Q: What does r2SCAN with independent particles and HSE06's gap, where absorption reaches 1 per μm give for SnCaSiS₄ (#62) (gap: HSE06, wavelength: 589, thickness: 500) (remark: by direct transitions alone, 0.19 eV above the indirect gap)?
A: The E(α = 1 μm⁻¹) is 3.41 eV.

Task: estimate the r2SCAN with independent particles and HSE06's gap, where absorption reaches 1 per μm result for TiNbSbO6 (P21/c) (remark: by direct transitions alone, 0.15 eV above the indirect gap).
Answer: E(α = 1 μm⁻¹) 3.09 eV

Task: estimate the r2SCAN+rVV10 with independent particles and HSE06's gap, where absorption reaches 1 per μm result for ZnRb₄O₃ (#2) (remark: by direct transitions alone, 0.09 eV above the indirect gap).
Answer: E(α = 1 μm⁻¹) 3.10 eV

Task: estimate the an independent-particle absorption spectrum (r2SCAN, shifted to HSE06's gap) result for SnIn₃PSe₃ (#156) (remark: by direct transitions alone, 0.09 eV above the indirect gap).
Answer: E(α = 1 μm⁻¹) 0.93 eV

Task: estimate the r2SCAN+rVV10 with independent particles and G0W0's gap, where absorption reaches 1 per μm result for NbOCl₂ (niobium oxide dichloride) (#5) (gap: G0W0, wavelength: 589, thickness: 500) (remark: by direct transitions alone, 0.16 eV above the indirect gap).
Answer: E(α = 1 μm⁻¹) 2.47 eV

Q: What does r2SCAN with independent particles and vdW-DF-cx's gap, where absorption reaches 1 per μm give for RaHgTeS (Cmc21)?
A: The E(α = 1 μm⁻¹) is 0.84 eV.

Task: estimate the r2SCAN+rVV10 with independent particles and r2SCAN+rVV10's gap, where absorption reaches 1 per μm result for RaGe₂Br₆ (#123).
Answer: E(α = 1 μm⁻¹) 0.96 eV

Q: What does an independent-particle absorption spectrum (r2SCAN+rVV10, shifted to HSE06's gap) give for orthorhombic Ca2Si (Pnma)?
A: The E(α = 1 μm⁻¹) is 1.11 eV, the high-frequency dielectric constant ε∞ in the independent-particle approximation is 12.77, the spread in the absorption edge across light polarizations is 0.50 eV and the calculated blueshift of the optical absorption onset from the electronic band gap is 0.44 eV.

Q: What does r2SCAN with independent particles and HSE06's gap, where absorption reaches 1 per μm give for Al₃CaLiN₄ (#88) (remark: by direct transitions alone, 0.47 eV above the indirect gap)?
A: The E(α = 1 μm⁻¹) is 4.74 eV.

Q: What does r2SCAN+rVV10 with independent particles and HSE06's gap, where absorption reaches 1 per μm give for InBr (Cmcm) (remark: by direct transitions alone, 0.50 eV above the indirect gap)?
A: The E(α = 1 μm⁻¹) is 1.71 eV.

Q: What does r2SCAN+rVV10 with independent particles and HSE06's gap, where absorption reaches 1 per μm give for AlZnSbS (#160) (remark: 1.36 eV above the gap)?
A: The E(α = 1 μm⁻¹) is 2.02 eV.

Task: estimate the r2SCAN+rVV10 with independent particles and r2SCAN+rVV10's gap, where absorption reaches 1 per μm result for orthorhombic indium monosulfide (remark: by direct transitions alone, 0.60 eV above the indirect gap).
Answer: E(α = 1 μm⁻¹) 2.01 eV

Task: estimate the r2SCAN with independent particles and optB86b-vdW's gap, where absorption reaches 1 per μm result for TaI₂Br₂ (#71).
Answer: E(α = 1 μm⁻¹) 1.51 eV

Q: What does r2SCAN with independent particles and HSE06's gap, where absorption reaches 1 per μm give for AsCl₅ (arsenic pentachloride) (#59) (remark: 0.58 eV above the gap)?
A: The E(α = 1 μm⁻¹) is 3.33 eV.

Q: What does r2SCAN with independent particles and r2SCAN's gap, where absorption reaches 1 per μm give for CaCdSe₄C₄N₄ (#2) (gap: own, wavelength: 589, thickness: 500)?
A: The E(α = 1 μm⁻¹) is 3.43 eV.

Q: What does r2SCAN with independent particles and r2SCAN's gap, where absorption reaches 1 per μm give for CsLuF4 (P21/c) (gap: own, wavelength: 589, thickness: 500)?
A: The E(α = 1 μm⁻¹) is 6.65 eV.

Task: estimate the r2SCAN+rVV10 with independent particles and HSE06's gap, where absorption reaches 1 per μm result for rhombohedral Sn₂K₂O₃ (gap: HSE06, wavelength: 589, thickness: 500).
Answer: E(α = 1 μm⁻¹) 1.66 eV

Task: estimate the r2SCAN with independent particles and r2SCAN's gap, where absorption reaches 1 per μm result for CdLaSbO (#129) (remark: by direct transitions alone, 0.76 eV above the indirect gap).
Answer: E(α = 1 μm⁻¹) 1.84 eV

Task: estimate the r2SCAN with independent particles and HSE06's gap, where absorption reaches 1 per μm result for TiGe₂N₄ (#148) (remark: by direct transitions alone, 0.60 eV above the indirect gap).
Answer: E(α = 1 μm⁻¹) 3.92 eV

Task: estimate the r2SCAN+rVV10 with independent particles and HSE06's gap, where absorption reaches 1 per μm result for Ge₂Cl₃F (#8) (remark: by direct transitions alone, 0.23 eV above the indirect gap).
Answer: E(α = 1 μm⁻¹) 2.30 eV

Q: What does r2SCAN with independent particles and optB86b-vdW's gap, where absorption reaches 1 per μm give for TeSe (#152) (remark: by direct transitions alone, 0.25 eV above the indirect gap)?
A: The E(α = 1 μm⁻¹) is 0.43 eV.

Q: What does r2SCAN with independent particles and r2SCAN's gap, where absorption reaches 1 per μm give for Cs3In5Ga4 (I-4m2) (remark: by direct transitions alone, 0.20 eV above the indirect gap)?
A: The E(α = 1 μm⁻¹) is 0.51 eV.

Q: What does r2SCAN+rVV10 with independent particles and HSE06's gap, where absorption reaches 1 per μm give for CsBr2Cl (Pnma) (remark: by direct transitions alone, 0.06 eV above the indirect gap)?
A: The E(α = 1 μm⁻¹) is 3.57 eV.

Task: estimate the r2SCAN with independent particles and HSE06's gap, where absorption reaches 1 per μm result for Mo₂Sb₃O₁₂B (#1) (remark: by direct transitions alone, 0.21 eV above the indirect gap).
Answer: E(α = 1 μm⁻¹) 3.29 eV

Task: estimate the r2SCAN+rVV10 with independent particles and G0W0's gap, where absorption reaches 1 per μm result for GaHgBSe₄ (#7) (gap: G0W0, wavelength: 589, thickness: 500).
Answer: E(α = 1 μm⁻¹) 2.44 eV

Task: estimate the r2SCAN+rVV10 with independent particles and G0W0's gap, where absorption reaches 1 per μm result for Ta₂SnO₆ (#15) (gap: G0W0, wavelength: 589, thickness: 500) (remark: by direct transitions alone, 0.10 eV above the indirect gap).
Answer: E(α = 1 μm⁻¹) 3.81 eV

Q: What does r2SCAN with independent particles and HSE06's gap, where absorption reaches 1 per μm give for Zr3O3N2 (Cmcm) (remark: by direct transitions alone, 0.14 eV above the indirect gap)?
A: The E(α = 1 μm⁻¹) is 4.22 eV.

Q: What does r2SCAN with independent particles and HSE06's gap, where absorption reaches 1 per μm give for Mg₂BaP₂ (#164) (remark: by direct transitions alone, 0.71 eV above the indirect gap)?
A: The E(α = 1 μm⁻¹) is 2.49 eV.

Task: estimate the r2SCAN with independent particles and HSE06's gap, where absorption reaches 1 per μm result for Rb₂OTe (#150) (remark: by direct transitions alone, 0.06 eV above the indirect gap).
Answer: E(α = 1 μm⁻¹) 3.23 eV

Q: What does r2SCAN with independent particles and r2SCAN's gap, where absorption reaches 1 per μm give for BiCa₃Sb (#148)?
A: The E(α = 1 μm⁻¹) is 1.71 eV.

Q: What does r2SCAN+rVV10 with independent particles and HSE06's gap, where absorption reaches 1 per μm give for Tc₄O₁₁F₆ (#2)?
A: The E(α = 1 μm⁻¹) is 2.35 eV.

Q: What does r2SCAN with independent particles and G0W0's gap, where absorption reaches 1 per μm give for LiB₆C (#38) (gap: G0W0, wavelength: 1550, thickness: 500) (remark: by direct transitions alone, 0.98 eV above the indirect gap)?
A: The E(α = 1 μm⁻¹) is 3.39 eV.